| Formula | Space group | System | Theory | Remark | Result |
|---|---|---|---|---|---|
| K2H2AlOF5 | Cmcm, orthorhombic | Zn dopant on an Al site, 1/4 substitution | MS-PBEl | - | net spin magnetic moment per cell 1 μB; largest atomic spin magnetic moment 0.266 μB |
| CuAuNi2 | P4mm, tetragonal | - | EAM (force field) | - | elastic constant C44 66.26 GPa; ν_VRH 0.359; longitudinal wave velocity of the polycrystalline aggregate 3.715 km s⁻¹; polycrystalline transverse sound velocity 1.740 km s⁻¹; θD from the mean sound velocity 249.3 K |
| Rh3NiB2 | C2/m | (100) surface, 10.9 Å film | N12 | doubtful: it includes the strain energy of another functional's geometry | surface energy per unit area 2.5 J m-2 |
| Pt13Co3 | Amm2, orthorhombic | neutral antisite Pt on the Co sublattice (next to 2 Co and 10 Pt), 32 atoms per supercell | r2SCAN | - | average outward displacement of the defect's nearest neighbors 0.052 angstrom; max. displacement of host atoms 0.103 angstrom |